bare NiSi(010), in the setting Pnma, whose b is the shortest axis, surface Ni atom (bonded to 4 Si, and to Mg of the adsorbate; level with the adsorbate-free surface's top heavy atom) beside adsorbed MgCp2 (with a ligand detached from its metal), coverage 0.89 per nm² by RPBE ΔSCF on r²SCAN+rVV10 geometries (remark: its lab check passed, but had no case like this; the thin slab distorts; the surface is metastable, as it has a lower form; partly dissociated, with a bond stretched by over 18%; at best metastable, as a reacted form is lower) -> Ni 2p3/2 binding energy shift relative to the substrate peak -0.67 eV